Computed values

Formula; Case; Functional; Remark; Result
O at a subsurface interstitial site of Rh(111); adsorbate density 5.3 O nm⁻² (3/cell), lowest-energy subsurface position of the weakest-bound atom for depths down to 2.15 Å, remaining adsorbates on the surface; rev-vdW-DF2; -; "height of O relative to the top atomic plane of the clean surface -0.35 Å; r(O–nearest Rh) 1.88 Å; shortest distance from this oxygen atom to another oxygen atom of the layer 3.84 Å; Bader charge on O -0.83 e"
an O vacancy holding one H in amorphous In-Ga-Zn oxide (In:Ga:Zn = 2:3:1); -; r2SCAN; "a learned potential made the glass; not checked against measurements; leaves out levels buried in the valence band; some of its traps are shallow in r2SCAN, and may ionise in a larger cell"; scatter (standard deviation) over sites of the occupied Kohn-Sham defect level, q = -1 0.34 eV
Mo(HCl)NCl2 on β-Mo2N(001) with both Mo and N atoms in the terminating layer; -; rev-vdW-DF2; a bond is so stretched that an adsorbate may be little more than its pieces; "d_min(Mo_ads-Mo_surf) 2.71 Å; shortest Cl–Mo bond length between adsorbate and surface 2.50 Å; shortest N–Mo bond length between adsorbate and surface 2.05 Å; chlorine–hydrogen bond length in the adsorbate 1.34 Å; longest Mo-Cl bond length in the adsorbate 2.45 Å; molybdenum–nitrogen bond length in the adsorbate 1.72 Å"
elementary step AlH(CH3)* → AlH* + CH3* on Al-terminated γ-phase TiAl(110); -; r2SCAN+rVV10//rev-vdW-DF2; "the same calculation in rev-vdW-DF2 missed its lab check; no saddle was found on the path; the slab's lower magnetic state isn't used"; activation energy along the proposed path, from the adsorbed reactant 0.49 eV